YAu, (100) film, about 11 Å thick, with Ag for the outermost Au by HSE06 hybrid DFT -> density of states within about 0.2 eV of the Fermi level 0.528 states/eV per atom
V4Mo in R-3m, (0001) surface, 4.3 Å film by r2SCAN meta-GGA -> density of states within about 0.2 eV of the Fermi level 1.119 states/eV per atom
Y5Pd4In in P4/mmm by HSE06 hybrid DFT -> density of states within about 0.2 eV of the Fermi level 0.462 states/eV per atom
MgAu2Ga in P63/mmc by HSE06 hybrid DFT -> density of states within about 0.2 eV of the Fermi level 0.190 states/eV per atom
(101) Ti4Nb3 surface in I4/mmm, film thickness 9.7 Å by HSEsol -> density of states within about 0.2 eV of the Fermi level 1.092 states/eV per atom
TiSiSb, thin film exposing the (100) face, ≈9-Å-thick layer, indices in the ordered crystal's lattice basis by r2SCAN meta-GGA -> density of states within about 0.2 eV of the Fermi level 0.661 states/eV per atom
(11-20) YPdAs surface in P63mc, film thickness 6.4 Å by GGA-PBEsol -> density of states within about 0.2 eV of the Fermi level 0.283 states/eV per atom
Nb8V2Mo, thin film exposing the (100) face, roughly 8 angstroms thick, using the ordered phase's crystallographic axes, outermost vanadium atoms replaced by titanium by GGA-PBEsol -> density of states within about 0.2 eV of the Fermi level 1.320 states/eV per atom
(100) Co2PtPd surface in P4/nmm, film thickness 4.0 Å by HSE06 hybrid DFT -> density of states within about 0.2 eV of the Fermi level 0.253 states/eV per atom, spin polarisation near the Fermi level -4.74 %, largest spin moment on one atom 2.450 μB
(100) Co2Pt2Ni7 surface in C2/m, film thickness 11.4 Å by r2SCAN meta-GGA -> density of states within about 0.2 eV of the Fermi level 0.971 states/eV per atom, spin polarisation near the Fermi level -71.58 %, largest spin moment on one atom 2.169 μB
Co3PdNi in R3m, (11-20) surface, 8.9 Å film by HSE06 hybrid DFT (remark: doubtful: the run may have ended in a false, metastable or unconverged electronic or spin state) -> density of states within about 0.2 eV of the Fermi level 0.201 states/eV per atom, spin polarisation near the Fermi level 12.43 %, largest spin moment on one atom 2.247 μB
ordered Hf0.7Zr0.3 in Immm by GGA-PBEsol -> density of states within about 0.2 eV of the Fermi level 1.164 states/eV per atom
Sc8AgGa2 in C2/m, (110) surface, 13.3 Å film by HSE12 -> density of states within about 0.2 eV of the Fermi level 0.533 states/eV per atom
Mg5La4Y in P4/mmm, (110) surface, 11.0 Å film by HSE06 hybrid DFT (remark: doubtful) -> density of states within about 0.2 eV of the Fermi level 0.910 states/eV per atom
MnAu3, thin film exposing the (100) face, thickness ≈ 8 Å, Pd substituted for the outermost Au by WC -> density of states within about 0.2 eV of the Fermi level 0.338 states/eV per atom, spin polarisation near the Fermi level -2.73 %, largest spin moment on one atom 4.450 μB
(0001) ScAl2Si2 surface in P-3m1, film thickness 6.2 Å by HSE12 -> density of states within about 0.2 eV of the Fermi level 0.409 states/eV per atom
(11-20) TiNbMo2N4 surface in P-6m2, film thickness 5.7 Å by r2SCAN meta-GGA -> density of states within about 0.2 eV of the Fermi level 0.598 states/eV per atom
LaIrSn3 in I4mm by HSE12s -> density of states within about 0.2 eV of the Fermi level 0.268 states/eV per atom
Zr4TaS10 in C2/m, sheet, 1 layer by r2SCAN meta-GGA -> density of states within about 0.2 eV of the Fermi level 0.291 states/eV per atom
(110) IrNiCu2 surface in P4mm, film thickness 9.2 Å by DFT-LDA -> density of states within about 0.2 eV of the Fermi level 1.285 states/eV per atom
(100) CaAuAl surface in P4/nmm, film thickness 15.0 Å by r2SCAN+SOC (remark: doubtful) -> density of states within about 0.2 eV of the Fermi level 0.529 states/eV per atom
(110) MgLaAgIn surface in F-43m, film thickness 12.9 Å by HSE03+SOC -> density of states within about 0.2 eV of the Fermi level 0.490 states/eV per atom
(100) Pd3In surface in Pmmn, film thickness 9.2 Å by mBEEF -> density of states within about 0.2 eV of the Fermi level 0.484 states/eV per atom
(100) Ba2CuO3 surface in Immm, film thickness 5.6 Å by r2SCAN meta-GGA (remark: doubtful) -> density of states within about 0.2 eV of the Fermi level 0.322 states/eV per atom
PtNi8 in I4/mmm by PBEsol+SOC -> density of states within about 0.2 eV of the Fermi level 1.664 states/eV per atom, largest spin moment on one atom 0.650 μB, largest orbital moment on one atom, in size 0.103 μB
BaMg5Ga2 in Immm, (010) surface, 12.2 Å film by mBEEF (remark: doubtful) -> density of states within about 0.2 eV of the Fermi level 0.453 states/eV per atom
L12 UIr3 by HSEsol -> density of states within about 0.2 eV of the Fermi level 0.693 states/eV per atom, mean Fermi velocity 3.611 10⁵ m/s
ZrMnPt2 in I4/mmm by mBEEF -> density of states within about 0.2 eV of the Fermi level 0.516 states/eV per atom, mean Fermi velocity 4.451 10⁵ m/s, spin polarisation near the Fermi level -35.63 %, largest spin moment on one atom 4.065 μB
CaRh2B2 in Fddd by rMS-RPBEl -> density of states within about 0.2 eV of the Fermi level 0.183 states/eV per atom
TaW6 in R-3, (10-10) surface, 10.3 Å film by BEEF-vdW -> density of states within about 0.2 eV of the Fermi level 0.703 states/eV per atom
Mg2AuAg, thin film exposing the (110) face, thickness ≈ 9 Å, Pd substituted for the outermost Ag by PBEsol+SOC (remark: doubtful) -> density of states within about 0.2 eV of the Fermi level 0.397 states/eV per atom
(110) ZrRhCuIn surface in F-43m, film thickness 11.3 Å by GGA-PBEsol -> density of states within about 0.2 eV of the Fermi level 0.677 states/eV per atom